interstitial C near the interface of amorphous HfO2 on amorphous InGaZn4O7 (4.3 Å into the amorphous HfO2 from interface 1, bonded to 3 O at charge +4, bonded to 1 Hf + 2 O at charge +2) was studied in HISS (remark: one site in one model; one charge is only metastable; includes a wider rearrangement of the stack; not converged with the cell's size; the same calculation in HSE06 missed its lab check), where its (+4/+3) charge transition level above the VBM of amorphous InGaZn₄O₇ equals 4.66 eV and its (+4/+2) charge transition level above the VBM of amorphous InGaZn₄O₇ equals 3.77 eV.